orthorhombic Rh5Al3 [Cmmm, No. 65] by DFT (r2SCAN) => mean atomic volume 13.5 Å3/atom
tetragonal MnCu4S5 [I-4, No. 82], -2% (001) biaxial strain by hybrid DFT (HSE06) => computed band gap E_g 0.00 eV
tetragonal BaV2SnO6 [P4/mmm, No. 123] by DFT (PBEsol) (remark: doubtful) => formation energy from the elements -2.38 eV/atom
monoclinic ScBr2I [C2/m, No. 12] by DFT (r2SCAN) (remark: doubtful) => hole effective mass (harmonic mean over directions) 0.843 m_e
monoclinic C7H3F2As [P21/m, No. 11] by rVV10 => computed band gap E_g 1.99 eV
hexagonal Ba3Ti2O3S4 [P63, No. 173] by hybrid DFT (HSE06) (remark: doubtful) => average electron effective mass 1.94 m_e
rhombohedral Ti2RuAl2 [R3m, No. 160] by SevenNet-0 (machine-learned potential) (remark: without LO-TO splitting) => highest Γ-point phonon frequency 371 cm-1
hexagonal ZrCo7 [P-6m2, No. 187], cell parameters taken from TiCo7 by MACE-MPA-0 (machine-learned potential) => B_0 259 GPa
fergusonite lutetium orthoniobate, uniaxially strained by +2% along [010] by r²SCAN+SOC => average electron effective mass 1.81 m_e
cubic SiSn [Pm-3m, No. 221] by TASK => computed band gap E_g 0.00 eV
orthorhombic AgSnTlS3 [Cmcm, No. 63], +1.6% (001) biaxial strain by hybrid DFT (HSE06) (remark: doubtful) => imaginary refractive index (589 nm) 0.511
orthorhombic Sc3Zn4Si4 [Immm, No. 71], uniaxially strained by -2.4% along [010] by DFT (r2SCAN) => mean atomic volume 16.1 Å3/atom